Calculated properties

compound & symmetry & case & functional & remark & result \\
\hline
the reaction Si2H6* → 2 SiH3* on Si-terminated Mo3Si(110) precovered with 3.7 N(CH3)2 per nm² & - & 1.35 nm² cell & r2SCAN+rVV10//rev-vdW-DF2 & the same calculation in rev-vdW-DF2 missed its lab check on clean surfaces' barriers; the layer rearranges into a higher form than its reference, and a lower one may exist; the search may have missed a lower arrangement of the layer; the clean surface's value is doubtful & transition-state destabilisation relative to the clean surface, both energies referenced to the gas (positive = less stable) 0.31 eV \\
BaTiO3–CaTiO3 perovskite superlattice with (001) orientation & - & 1 and 1 cation planes in turn, stress-free, space group Aem2, pseudocubic axes a ≤ b & DFT (LDA) & not checked against measurements; the cell is polar, so this may be a frozen ferroelectric's response & ionic polarisation using formal charges 35.2 μC/cm² \\
bilayer of α-In2Se3-type Al2Te3 (fourfold side down) in AbBcA BcCaB stacking & - & anion positions in capital letters, lowest atomic plane first & rev-vdW-DF2 & not checked against measurements; rough, as the gap is nearly or fully closed & valence band maximum with respect to the top-surface vacuum level -5.703 eV; conduction band edge with respect to the vacuum level above the slab -5.670 eV \\
CH3N(CH3)CH2CHNCH surface species on a NiAl(100) slab with aluminum termination & - & - & rev-vdW-DF2 & this method missed its lab check & formation energy (gas-phase references: CH4, NH3, H2) 3.49 eV \\
CoSi2(111) without adsorbates, its outer trilayer consisting of one Co plane between two Si planes & - & surface Co atom (bonded to 7 Si, and to Si of the adsorbate; 0.5 Å below the adsorbate-free surface's top heavy atom) beside intact adsorbed SiH3, adsorbed at a surface density of 0.91 × 10¹⁴ per cm² & r2SCAN on r2SCAN+rVV10 geometries & - & initial-state Bader charge of Co (no core hole) -1.20 e; Bader charge of Co with the core hole (hole charge included) -0.87 e \\
indium monophosphide & - & H in an interstitial position paired with H in an interstitial position, charge 0, D2d symmetry, local vibrational mode: the highest of 3, mainly a stretch of H-H & PBEsol at r2SCAN's lattice & - & harmonic wavenumber for a supercell of 64 lattice sites with single-k-point sampling 3865 1/cm \\
cubic yttrium sesquioxide & Ia-3, #206 & Ni at the Y position, Y sublattice position coordinated by 6 O atoms, mean separation 2.28 Å, total spin magnetization 2 μB (charge state -1), 1 μB (charge state -2), metastable state of the -1 defect & DFT-HSE06 & one vibration describes it poorly; the host also self-traps holes; from an extrapolated curve; such barriers missed their lab check, and real ones can be far lower & classical barrier to hole trapping by the defect in charge state -2, from configuration-coordinate curves 2.09 eV \\
SiF3-N(SiH3)2 + H3O⁺ acid hydrolysis reaction in water (Si–N cleavage, silicon nitride cluster model) & - & 1 additional explicit water molecule(s), etchant 1 mol/L, associative pathway & LC-ωPBE-D3(BJ)/SMD//B3LYP-D4 & this method missed its lab check; with so few waters the separated reactants lie too high, so the etchant seems too reactive & Gibbs free energy of the reactant complex relative to the separated reactants at 25 °C 29.7 kJ mol⁻¹; Gibbs free energy change at 25 °C from the separated reactants to transition state 1 (Si-O bond-forming step) 90.6 kJ mol⁻¹; relative Gibbs energy of intermediate 1 (adduct, 25 °C, separated reactants = 0) 78.3 kJ mol⁻¹; Gibbs energy ΔG of transition state 2 (transfer of hydrogen) relative to the infinitely separated reactants at 25 °C 84.3 kJ mol⁻¹; Gibbs energy ΔG of the 2nd intermediate (addition complex) relative to the infinitely separated reactants at 25 °C 37.3 kJ mol⁻¹; relative Gibbs energy of TS3 (Si-N scission and H transfer, 25 °C, separated reactants = 0) 63.0 kJ mol⁻¹ \\
monoclinic hafnium(IV) oxide & - & W at the Hf position paired with Sr at the Hf position, charge +1, spin 1/2, about C1 symmetry, nucleus: Hf with 7 O at 2.04 to 2.27 Å, 3.89 Å from the atom with the most spin & r2SCAN on HSE06 geometries & this charge is never the stable one; the isotropic part lacks core polarization & isotropic component of the ¹⁷⁷Hf hyperfine tensor 3.24 MHz; ¹⁷⁷Hf dipolar HFC A_dip (A∥ = A_iso + 2A_dip) 2.90 MHz \\
ScN & Fm-3m & in shear on (110) along [1-10], other stresses relaxed & RPBE & the same calculation in r2SCAN missed its lab check; in r2SCAN an instability sets in before the peak & τ_ideal (true shear stress, first peak) 18.4 GPa \\
inward diffusion of S at the N-terminated ε-TaN(10-11) surface & - & 1.2 S atoms/nm², from its most stable site on the surface to that 2.15 to 4.3 Å deep & r2SCAN+rVV10 on rescaled rev-vdW-DF2 geometries & not checked against measurements; the saddle leads to a state with a displaced host atom & overall activation barrier E_a (not ZPE-corrected) 10.57 eV \\
4H-SiC & P63mc & Pt on Si's site, 4H polytype, charge +1, spin 1/2, on the hexagonal site of Si, about Cs symmetry, nucleus: C with 4 Si at 1.88 to 1.89 Å, 4.79 Å from the atom with the most spin & DFT-HSE06 & - & smallest-magnitude principal value of the ¹³C hyperfine tensor 8.54 MHz; A(¹³C) principal value (second largest in magnitude) 8.62 MHz; largest-magnitude principal component of the carbon-13 HFC tensor 15.5 MHz; core spin-polarisation contribution to the ¹³C Fermi contact term -2.19 MHz \\
splitting of surface-bound Ti(CH3)Cl3 into surface-bound Ti(CH3)Cl2 and one chlorine adatom on the Si termination of C54-TiSi2(111) precovered with CH3 at an areal density of 8.8 nm⁻² & - & cell cross-section 1.36 nm^2 & rev-vdW-DF2 & the barrier may be too high, as the path starts above the reactants' lowest state; the surface itself rearranges; the layer rearranges into a higher form than its reference, and a lower one may exist; may include a further rebuilding of the surface & transition-state Ti–Cl bond length for the bond being broken 3.33 Å; rigid-slab imaginary frequency at the first-order saddle point, given as a positive number 35 1/cm; q_Bader(ads) at the TS -0.45 e; ΔE_ZPE‡ for the forward reaction 0.01 eV \\
SrZrO3 (perovskite, 8 f.u. cell, 1 Ta in place of Zr, 1 N in place of O) & - & lowest-energy config. found, stress σ = 0, s.g. P1 & r2SCAN+rVV10 & not checked against measurements & mean distance between strontium and its coordinating neighbours 2.686 Å; smallest nearest-neighbor distance around Sr 2.488 Å; effective coordination number (ECN) of strontium 8; maximum atomic displacement of Sr relative to its ideal position 0.20 Å; mean distance between zirconium and its coordinating neighbours 2.096 Å; smallest nearest-neighbor distance around Zr 2.076 Å \\
hydroxylated m-ZrO2(-111) slab with 4.5 bridge-bonded OH per nm² of surface & - & F atom (bonded to Hf; one of 2 alike) of intact adsorbed HfF4, adsorbed at a surface density of 0.75 × 10¹⁴ per cm² & r2SCAN ΔSCF on r2SCAN+rVV10 geometries & its lab check passed, but had no case like this; a bond of the surface opens & F 1s core ionization energy (relative to the vacuum level of the surface with no adsorbate, calibrated using one experimental peak) 689.57 eV \\
wurtzite AlN & P63mc & B on Al's site next to Ca on Al's site, in its lowest form at each charge & DFT-HSE06 & not checked against measurements & V_rel (q = -1, E_F = VBM) 6.4 Å^3; V_rel (q = -1, E_F = CBM) -0.6 Å^3; dΔE_f/dε for (001) in-plane biaxial strain (positive in tension), q = -1, ε_F = 0 at the VBM -340 meV/%; strain derivative of the defect formation energy for uniaxial stress along [100] (tensile strain positive), charge state -1, E_F at the VBM, minimum over defect orientations -168 meV/%; formation energy change per unit tensile strain under [100] uniaxial stress, highest value over orientations, q = -1, E_F at the valence band maximum -26 meV/% \\
amorphous InGaZnO4 (cooled at 3 K/ps) & - & O atom (neighbours Ga at 1.86 Å (which has 4 O), In at 2.08 Å (5 O), In at 2.17 Å (6 O)), defect-free, quenched sample 8, 1 eV broadening, energy scale calibrated to ZnO's measured peak & LAK with a full core hole on r2SCAN geometries & such values missed their lab check; a learned potential made the glass & rising-edge energy at 0.25 Mb in the O K-edge absorption spectrum 531.90 eV; centroid energy of the O K-edge absorption spectrum between 528 and 548 eV 538.29 eV; O K-edge XAS peak position (1st of 2 peaks) 533.7 eV; energy of the 2nd of 2 peaks in the O K-edge XANES 537.2 eV \\
Al(CH3)2 adsorbed on Al/Sc-terminated Al3Sc(111) precovered with 2.5 Me-amd per nm² & - & 2.03 nm² cell, Me-amd: N,N'-dimethylacetamidinate & RPBE//rev-vdW-DF2 & the same calculation in rev-vdW-DF2 missed its lab check on clean surfaces & ΔE_f (vs. Al(s), CH4(g), H2(g)) 2.29 eV \\
amorphous In-Ga-Zn oxide (In:Ga:Zn = 1:2:1) & - & Zn atom (bonded to 5 O at 1.93 to 2.30 Å), defect-free, quenched sample 7 & DFT-r2SCAN & such values missed their lab check; a learned potential made the glass & ⁶⁷Zn quadrupole coupling constant (C_Q) 20.9 MHz; EFG asymmetry parameter η 0.53 \\
(0001) face of bare rhenium & - & ordered monolayer of the amine C4H11N (R-NH2 → RNH2*, R = butyl), surface density 5.08 molecules per nm², 1 in each cell & rev-vdW-DF2 & this kind of calculation missed its lab check & coating thickness t (highest atom of the surface before coating to highest atom of the monolayer, H ignored) 6.9 Å \\
GaF3(01-12) at its fivefold site & - & ligand transfer F* + NbCl5 → Cl* + NbFCl4, which hands Cl to a top Ga atom (originally bonded to 5 F), 2.01 nm² cell & HSE06-D3(BJ)//r2SCAN+rVV10 & not checked against measurements & energy of the deepest minimum found relative to the separated reactants -2.22 eV \\
amorphous SiO2 with 4.1 OH per nm² & - & band of the bend of OH bonded to Si (the highest in wavenumber of 3 such; one mode per cell) at the reacting site before the step O-H* + SiMe3(NMe2) → O-SiMe2(NMe2)* + CH4, 1.5 nm² cell & DFT-PBEsol & not checked against measurements; one small patch, and a learned potential made the glass; rough, from few k-points & in-plane IR intensity per cell (x + y) 200 km/mol \\
Ru(0001) with a quarter monolayer of atomic oxygen adsorbed at hcp hollows in a (2×2) arrangement & - & C atom (in C7H9; bonded to H and 2 C, and to Ru of the surface; C-C 1.46 Å, C-surface Ru 2.15 Å) of the adsorbed product of the step Ru(EtCp)2 → Ru(EtCp)* + EtCp*, adsorbed at a surface density of 0.99 × 10¹⁴ per cm² & r2SCAN ΔSCF on r2SCAN+rVV10 geometries & not checked against measurements; the product may have lower forms & core-level C 1s binding-energy shift (relative to C bonded to H, 2 C and Ru in gaseous Ru(EtCp)2, the lower in binding energy of 2 such, after adding the adsorbate-free surface's work function) -0.90 eV; initial-state part of the C 1s shift (relative to C bonded to H, 2 C and Ru in gaseous Ru(EtCp)2, the lower in binding energy of 2 such, after adding the adsorbate-free surface's work function) 1.45 eV; final-state (screening) part of the C 1s shift (relative to C bonded to H, 2 C and Ru in gaseous Ru(EtCp)2, the lower in binding energy of 2 such, after adding the adsorbate-free surface's work function) -2.35 eV \\
gas-phase dissociative ionization e⁻ + Mg(EtCp)(NH2) → Mg(NH2) + EtCp⁺ + 2 e⁻ & - & - & CCSD(T)//ωB97X-D3(BJ) & not checked against measurements; a ground state's spin is unsure & thermochemical threshold E_th(0 K) 11.59 eV \\
wet-chemical Si-H bond oxidation by aqueous H2O2 in a Si(SiH3)(SnH3)(OH)-H cluster representing SiGeSn & - & concerted oxidation with 3 additional explicit waters, etchant concentration 1 mol L⁻¹ & ωB97M-V/SMD//B3LYP-D4 & this method missed its lab check; the change with temperature is unreliable; a lower path may exist & Gibbs free energy barrier at 80 °C (largest rise from the reactants or any preceding minimum) 145.7 kJ mol⁻¹; log10 of the Eyring rate constant per bond (s⁻¹) at 80 °C and 1 M etchant -8.7 \\
amorphous InGaZnO_x (In/Ga/Zn molar ratio 1/3/6) & - & O atom (bonded to 1 Ga and 3 Zn at 1.85 to 2.16 Å), quenched sample no. 5, free of defects & DFT-r2SCAN & such values missed their lab check; a learned potential made the glass & oxygen-17 quadrupolar coupling C_Q 3.11 MHz; EFG asymmetry parameter η 0.59 \\
c-boron monoarsenide & - & H in an interstitial position paired with Si at the As position, lowest formation energy configuration for each q & DFT-r2SCAN & the pair may not be bound; not checked against measurements & min eig(P_ij), elastic dipole tensor, q = -2, E_F − E_VBM = 0 (positive for expansion) 1.8 eV; elastic dipole P_mid (intermediate eigenvalue, positive for outward expansion of the crystal), charge -2, E_F = VBM 2.0 eV; highest principal component of the elastic dipole tensor, P_max (charge state -2, Fermi level at the valence band maximum, positive for expansion of the host) 8.7 eV \\
zirconium(IV) silicate & I41/amd, #141 & N at the O position paired with N at the O position, charge -1, spin 1/2, about C1 symmetry, nucleus: Zr with 7 O at 2.13 to 2.30 Å and 1 N at 2.16 Å, 2.16 Å from the atom with the most spin & DFT-HSE06 & this charge is never the stable one; the isotropic part is numerically unsure by about 3 MHz; the isotropic part lacks core polarization & A(⁹¹Zr) principal value (smallest in magnitude) 12.2 MHz; ⁹¹Zr hyperfine interaction tensor eigenvalue of second-largest magnitude 15.0 MHz; ⁹¹Zr principal hyperfine coupling constant of largest magnitude 16.1 MHz \\
zircon-type hafnium(IV) silicate & - & O vacancy paired with Y at the Hf position, charge 0, spin 1/2, about Cs symmetry, nucleus: O with 1 Si at 1.63 Å and 2 Hf at 2.11 to 2.31 Å, 3.29 Å from the atom with the most spin, mean of 2 alike & PBEsol on HSE06 geometries & this charge is never the stable one & ¹⁷O isotropic hyperfine coupling constant -3.48 MHz; anisotropic part b of the ¹⁷O hyperfine interaction (A∥ = a_iso + 2b) -1.74 MHz; Voronoi spin population of the atom 0.021 electrons \\
gallium monoarsenide & - & Ga vacancy paired with Te at the As position, charge 0, spin 1, about C3v symmetry, nucleus: As with 4 Ga at 2.45 to 2.47 Å, 4.11 Å from the atom with the most spin, mean of 3 alike & PBEsol on HSE06 geometries & the ground state is unsure; probably depends on the cell's size & quadrupole coupling constant e²qQ/h of ⁷⁵As 7.00 MHz; Voronoi spin population of the atom 0.030 electrons \\
free-standing 6-cation-layer (0001) slab of hexagonal P-3m1 La2O3 & - & hkl for a, b, c = 3.9, 3.9, 6.1 Å, (2×2) lateral supercell, no adsorbates, 1 Sc_La in each 53 Å² surface cell, dopants mid-film & PBEsol on r2SCAN+rVV10 geometries & not checked against measurements & solution energy (taking up bixbyite Sc2O3 and giving off hexagonal La2O3) 0.971 eV per Sc; magnitude of the dopant-induced change in the vacuum potential step across the slab 0.43 eV \\
gallium mononitride & - & Cd at the Ga position paired with As at the N position, charge 0, spin 1/2, about Cs symmetry, nucleus: N with 4 Ga at 1.94 to 1.96 Å, 3.2 Å from the atom with the most spin, mean of 2 alike & r2SCAN on HSE06 geometries & in a test radical the isotropic part was over 25% off the all-electron value & isotropic hyperfine parameter A_iso of ¹⁴N 9.02 MHz; ¹⁴N anisotropic hyperfine constant b (A∥ = a + 2b) 2.54 MHz \\